Simulation summary

transition-state theory on r²SCAN+rVV10 predicts that the etch step (*O)SiF3 + HF(g) + MeOH(g) → *OH + CH3OH(g) + SiF4(g) (HF breaking the last Si-O back bond, with MeOH as the proton's relay; once the site has reacted with 1 HF) on hydroxylated α-quartz SiO2(0001) (9.7 geminal silanols/nm²) (A_cell = 1.44 nm²) (remark: this method missed its lab check on barriers; the products lie above the transition state) has a log base 10 of the per-second reaction rate constant of the adsorbed species at 25 °C of -6.6, a log base 10 of the per-second reaction rate constant of the adsorbed species at 250 °C of 0.4 and a log base 10 of the per-second reaction rate constant of the adsorbed species at 600 °C of 4.1.

transition-state theory on ωB97M-V//r²SCAN+rVV10 predicts that the reaction Co(CO)3(NO) → Co(CO)2(NO)* + CO (neutral ligand's displacement) on monoclinic HfO2(-111) ALD starting surface with 2.3 terminal hydroxyls and 2.3 bridging hydroxyls (OH) per nm² (in-plane supercell area 1.31 nm²) (remark: not checked against measurements; a higher saddle may lie on the way; a more strongly bound state lies off this path; its electronic state is in doubt; the products lie above the transition state) has a log10[k(100 °C)/s⁻¹], starting from the adsorbed state of 4.4, a log10[k(200 °C)/s⁻¹], starting from the adsorbed state of 6.3, a log10[k(300 °C)/s⁻¹], starting from the adsorbed state of 7.5 and a log10[k(400 °C)/s⁻¹], starting from the adsorbed state of 8.4.